According to PBEsol, tetragonal CrPdNi6 (space group P4/mmm, no. 123) has an E_form of 0.01 eV atom⁻¹.
At the HSE06+D3(BJ) level, cubic nitrogen(IV) oxide shows a theoretical bandgap of 4.59 eV.
At the SevenNet-0 (machine-learned potential) level, orthorhombic LaPtGe2 (space group Cmcm, no. 63) shows a frequency of the lowest Γ-point optical mode (negative values denote imaginary frequencies) of 30.78 1/cm.
According to TASK, beta-manganese(IV) oxide (ε_biax = +1.5% in the (001) plane) has a total magnetic moment per atom of 0.00 Bohr magnetons per atom.